Simulation summary

BaPtIn2 (Cmcm), neutral In vacancy by r2SCAN meta-GGA → M_tot(with vacancy) − M_tot(pristine) 0.00 Bohr magnetons
CoNi3Al4 (Im-3m), neutral vacant Co site (VCo) by r2SCAN meta-GGA → M_tot(with vacancy) − M_tot(pristine) -2.02 Bohr magnetons
CaGeO3 perovskite (Pnma), neutral vacant O site (VO) by HSE06 hybrid DFT → M_tot(with vacancy) − M_tot(pristine) 0.00 Bohr magnetons
LaBN2 (R-3c), neutral vacant B site (VB) by r²SCAN+rVV10 → M_tot(with vacancy) − M_tot(pristine) 1 Bohr magnetons
Y2Mn3Te3O18 (R32), neutral vacant O site (VO) by r²SCAN+rVV10 → M_tot(with vacancy) − M_tot(pristine) 0.00 Bohr magnetons
PbCdTeO6 (P312), neutral vacant O site (VO) by r2SCAN meta-GGA → M_tot(with vacancy) − M_tot(pristine) 0.00 Bohr magnetons
La2EuZnO5 (I4/mcm), neutral vacant Zn site (VZn) by r2SCAN meta-GGA → M_tot(with vacancy) − M_tot(pristine) -2 Bohr magnetons
MgAl2SnO6 (R3), neutral vacant O site (VO) by r2SCAN meta-GGA → M_tot(with vacancy) − M_tot(pristine) 0.00 Bohr magnetons
Cu3Au-type MnPt3, neutral vacant Pt site (VPt) by r2SCAN meta-GGA → M_tot(with vacancy) − M_tot(pristine) -0.82 Bohr magnetons
fergusonite YNbO4, neutral vacant O site (VO) by DFT-LDA → M_tot(with vacancy) − M_tot(pristine) 0.00 Bohr magnetons
BiSc(BO3)2 (R-3), neutral vacant O site (VO) by r2SCAN meta-GGA → M_tot(with vacancy) − M_tot(pristine) 0.00 Bohr magnetons
Mn10Si9BN20 (I-4), neutral N vacancy by r2SCAN meta-GGA → M_tot(with vacancy) − M_tot(pristine) 0.11 Bohr magnetons
KBa12Sr3Ir8Ta8O48 (F-43m), neutral vacant O site (VO) by r2SCAN meta-GGA → M_tot(with vacancy) − M_tot(pristine) 0.92 Bohr magnetons
3R-MoSe2, neutral vacant Se site (VSe) by r²SCAN+rVV10 → M_tot(with vacancy) − M_tot(pristine) 0.00 Bohr magnetons
Ba4SiTe2 (I-42d), neutral vacant Te site (VTe) by r2SCAN meta-GGA → M_tot(with vacancy) − M_tot(pristine) 0.00 Bohr magnetons
Ag2CrO2 (P-3m1), neutral O vacancy by r2SCAN meta-GGA → M_tot(with vacancy) − M_tot(pristine) 1.67 Bohr magnetons